{"compound": "FeSO4", "space_group": "C2/c", "method": "DFT (PBEsol)", "⟨d_NN⟩ (Fe site, 4-fold coordination) [Å]": 1.986}